DFT results

Task: estimate the DFT (r2SCAN) result for YScAu$_{2}$Si$_{2}$ [P3m1, trigonal].
Answer: L* value 80, redness (a*) 0.00, yellowness (b*) 4 and chroma C* 4